{"compound": "Mo6C5", "space_group": "C2/m", "system": "+1.6% equibiaxial strain in (001)", "method": "PET-MAD-S 1.6 (machine-learned potential)", "volume [Å³ per atom]": 11.6}
{"compound": "AlSc2N3", "space_group": "Immm", "system": "+3% equibiaxial strain in (001)", "method": "DFT-PBEsol", "volume [Å³ per atom]": 10.8}